Q: What does HSE06 give for NaLiPbGeS4 (I-4)?
A: The largest normal-mode wavenumber at the simulation cell's Brillouin-zone center is 395.9 cm^-1.

Q: What does r2SCAN+D3(BJ) give for Na4Cl3Br (Pm-3m)?
A: The largest normal-mode wavenumber at the simulation cell's Brillouin-zone center is 214.5 cm^-1.

Q: What does PBE0 give for KSeBiS (Cm)?
A: The largest normal-mode wavenumber at the simulation cell's Brillouin-zone center is 350.1 cm^-1.

Q: What does PET-OMat-S (machine-learned potential) give for ordered Zr0.25Ti1.75N (Imm2)?
A: The largest normal-mode wavenumber at the simulation cell's Brillouin-zone center is 614.8 cm^-1 and the mixing enthalpy with respect to P42/mnm Zr2N and P42/mnm Ti2N is 29.63 meV/atom.

Task: estimate the PET-OMat-S (machine-learned potential) result for LiCoO2 (Pmmn).
Answer: largest normal-mode wavenumber at the simulation cell's Brillouin-zone center 609.6 cm^-1

Q: What does HSE06 give for CdTi2O5 (Cmcm)?
A: The largest normal-mode wavenumber at the simulation cell's Brillouin-zone center is 1002 cm^-1.

Q: What does HSE06 give for HgCd3S3Te (Cm)?
A: The largest normal-mode wavenumber at the simulation cell's Brillouin-zone center is 276.0 cm^-1.

Q: What does PET-OMat-S (machine-learned potential) give for Ga2NiCoGe2 (P-4m2)?
A: The largest normal-mode wavenumber at the simulation cell's Brillouin-zone center is 262.8 cm^-1 and the mixing enthalpy with respect to P4/nmm CoGaGe and P4/nmm NiGaGe is 12.93 meV/atom.

Q: What does HSE06 give for LiAgAl2TeSe3 (Cm)?
A: The largest normal-mode wavenumber at the simulation cell's Brillouin-zone center is 401.1 cm^-1 and the mixing enthalpy with respect to I-42m LiAgAl2Se4 and I-42m LiAgAl2Te4 is 9.644 meV/atom.

Q: What does r²SCAN give for GaAlIn2PAs3 (Cm)?
A: The largest normal-mode wavenumber at the simulation cell's Brillouin-zone center is 385.1 cm^-1 and the mixing enthalpy with respect to Fmm2 In2Al2PAs3 and Fmm2 In2Ga2PAs3 is 1.156 meV/atom.

Task: estimate the PBEsol result for Ga3K4BC4 (Imm2) (remark: doubtful: differences from other cells or methods may come from unequal k-meshes, smearings or other settings).
Answer: largest normal-mode wavenumber at the simulation cell's Brillouin-zone center 856.7 cm^-1

Task: estimate the MACE-MPA-0 (machine-learned potential) result for Cs6OTeS (P3m1).
Answer: largest normal-mode wavenumber at the simulation cell's Brillouin-zone center 217.8 cm^-1